First-principles data

According to r²SCAN ΔSCF on r²SCAN+rVV10 geometries, a surface As atom (bonded to 2 Ga and In, and to Cl of the adsorbate; 0.6 Å below the adsorbate-free surface's top heavy atom) beside reacted Cl2 (split into Cl (on In) and Cl (on As)) on clean In0.5Ga0.5As(110) (surface coverage 0.69 nm⁻²) (remark: its lab check passed, but had no case like this; the alloy is an ordered stand-in; other products may be lower) has an As 3d5/2 binding energy shift relative to the substrate peak of 1.22 eV, an As 3d5/2 BE shift from the substrate line (initial-state part only) of 0.98 eV and a core-hole screening contribution to the As 3d5/2 BE shift relative to the substrate signal of 0.24 eV.
According to r²SCAN ΔSCF on r²SCAN+rVV10 geometries, a surface As atom (bonded to 3 Ga, and to Al of the adsorbate; 0.2 Å below the adsorbate-free surface's top heavy atom) beside intact adsorbed AlMe3 on clean GaAs(110) (surface coverage 0.74 nm⁻²) (remark: its lab check passed, but had no case like this) has an As 3d5/2 binding energy shift relative to the substrate peak of 0.23 eV, an As 3d5/2 BE shift from the substrate line (initial-state part only) of 0.05 eV and a core-hole screening contribution to the As 3d5/2 BE shift relative to the substrate signal of 0.18 eV.
According to HSE06 ΔSCF on r²SCAN+rVV10 geometries, a surface As atom (bonded to H and 3 In; 0.4 Å below the adsorbate-free surface's top heavy atom) beside the adsorbed product of the step MeOH → OMe* + H* (MeOH dissociates at a bond to H) on clean InAs(110) (surface coverage 0.64 nm⁻²) (remark: its lab check passed, but had no case like this; the product may have lower forms) has an As 3d5/2 binding energy shift relative to the substrate peak of 0.62 eV.